DFT results

tetragonal KCs3BrICl2 (P4/mmm), +3% [001]/[100] shear strain by LDA → hole conductivity effective mass (directional harmonic mean) 0.888 m_e, elastic strain energy 0.459 meV per atom, shear stress τ 0.116 GPa
trigonal LuYO3 (P3m1) by AM05 → hole conductivity effective mass (directional harmonic mean) 0.828 m_e